Computed values

Ca3Zn2In [Cmmm] | r2SCAN (remark: metallic, and in good metals electrons carry most of the heat) | K/G: 1.60 | longitudinal sound velocity: 4.15 km s⁻¹ | transverse sound velocity: 2.43 km s⁻¹ | Debye sound velocity v_D: 2.69 km s⁻¹ | T_Debye: 271 K | minimum lattice thermal conductivity: 0.57 W/m-K
SrSnN2 [I-42d] | r2SCAN | mean atomic volume: 17 Å3/atom
olivine LiFeAsO4 [Pnma] | r2SCAN+U | energy above the hull (EAH): 7 meV atom⁻¹ | mass density: 4.27 g/cm^3
Hf2WGa2 [P4/mbm] | r2SCAN | D(E_F): 0.48 per eV per atom
CaAgAu [Imm2] | r2SCAN | distance between the nearest silver and gold atoms: 2.72 Å | distance between the nearest calcium and gold atoms: 3.18 Å | distance between the nearest calcium and silver atoms: 3.20 Å
C3H5F6FeN4O3P [P-1] | r2SCAN+rVV10 | distance between the nearest carbon and hydrogen atoms: 1.09 Å | distance between the nearest oxygen and nitrogen atoms: 1.14 Å | distance between the nearest carbon and nitrogen atoms: 1.15 Å | distance between the nearest phosphorus and fluorine atoms: 1.62 Å | distance between the nearest iron and nitrogen atoms: 1.66 Å
K2PbBr6 [P21/c] | r2SCAN+rVV10 | mean Bader charge on potassium atoms: 0.86 e | mean Bader charge on lead atoms: 1.44 e | mean Bader charge on bromine atoms: -0.53 e
Y2PtAl6 [P-3m1] | r2SCAN | Fermi-level density of states g(E_F) in the presence of SOC: 0.42 per eV per atom | cohesive energy with SOC: 4.52 eV per atom
C5H8ClNO3 [P2_12_12_1] | r2SCAN+rVV10 | distance between the nearest hydrogen and nitrogen atoms: 1.02 Å | distance between the nearest hydrogen and oxygen atoms: 1.02 Å | distance between the nearest carbon and hydrogen atoms: 1.09 Å | distance between the nearest carbon and oxygen atoms: 1.22 Å | distance between the nearest carbon and chlorine atoms: 1.82 Å
C6H10O3 [P-1] | r2SCAN+rVV10 | C 2p PDOS per atom integrated over occupied states: 2.7 | carbon 2p band centre (filled states only, valence band top at zero): -5.27 eV | H 1s PDOS per atom integrated over occupied states: 0.6 | hydrogen 1s band centre (filled states only, valence band top at zero): -5.95 eV | O 2p PDOS per atom integrated over occupied states: 4.8 | oxygen 2p band centre (filled states only, valence band top at zero): -4.50 eV
Ca3Mn2CmO8 [P4mm] | r2SCAN+U | formation energy: -2.9 eV per atom
Fe2MoAl [P4/mmm] | r2SCAN | ρ × λ (worst axis): 19.8 ×10⁻¹⁶ Ω m²